DFT results

compound & case & method & remark & E$_{surf}$ (mean of both faces) [J m⁻²] & energy with respect to the bulk monoclinic (P21/c) phase [meV per cation] & bulk energy of the parent phase with respect to monoclinic P21/c bulk [meV per cation] & absolute value of the vacuum-level discontinuity across the film [eV] \\
\hline
freestanding ZrO$_{2}$ membrane with (101) faces and 4 cation layers, derived from the tetragonal P42/nmc polymorph & indexed with a = 3.6 Å, b = 3.6 Å, c = 5.2 Å, no adsorbates & PBEsol on r²SCAN+rVV10 geometries & not checked against measurements & 1.19 & 500.3 & 78.7 & 0.00 \\